Calculated properties

| Compound | Case | Theory | Remark | Result |
|---|---|---|---|---|
| a free-standing (101) film of 5 cation layers cut from tetragonal (P42/nmc) Hf0.5Zr0.5O2 | indexed on a 3.6 × 3.6 × 5.2 Å cell, Hf and Zr in alternate planes, with 4 HF taken up on each face per 45 Å² cell | r2SCAN+rVV10 | not checked against measurements; it may have no barrier to the lower form; sensitive to the arrangement of H; only metastable; the k-mesh can miss a band edge | electron affinity (from the bulk band edge, face with the higher vacuum level) 2.50 eV; electron affinity (from the bulk band edge, face with the lower vacuum level) 2.47 eV |
| a free-standing (011) film of 8 cation layers cut from polar orthorhombic (Pca21) ZrO2 | polar axis c, with 3 H2O taken up on each face and 1 × (H⁺ taken off on the positive face and H⁺ added on the negative face) per 38 Å² cell | r2SCAN+rVV10 | not checked against measurements; some molecules are loosely bound and turn easily; sensitive to the arrangement of H; the k-mesh can miss a band edge | electron affinity (from the bulk band edge, polarization's positive face) 2.11 eV; electron affinity (from the bulk band edge, polarization's negative face) 2.32 eV |
| a free-standing (10-10) film of 6 cation layers cut from wurtzite (P63mc) GaN | at +2% biaxial strain, bare | one-shot HSE06 on r2SCAN+rVV10 orbitals and geometries | not checked against measurements; the k-mesh can miss a band edge | electron affinity (from the bulk band edge, mean of both faces) 3.69 eV |
| isolated slab with 2 metal-atom layers built from bulk P21/c HfO$_2$ in the (100) orientation | without adsorbed species | HSE06 on r2SCAN+rVV10 geometries | not checked against measurements; the k-mesh can miss a band edge | electron affinity (from the bulk band edge, mean of both faces) 2.79 eV |